First-principles data

Task: estimate the ωB97X-D3(BJ) result for gaseous LaCp2(SH)⁻ (doublet, anion of: bis(cyclopentadienyl)(sulfanyl)lanthanum).
Answer: highest Hirshfeld spin population on one cyclopentadienyl ligand 0.11 and Hirshfeld spin density on the sulfanyl group 0.01